{"compound": "ScCu₄ZnAl₂", "space_group": "#123", "system": "tin incorporated on the aluminum sublattice (8-fold site), 1 in 8", "method": "r²SCAN+rVV10+SOC", "electronic density of states near the Fermi level (within about 0.4 eV) [states/eV per atom]": 0.358}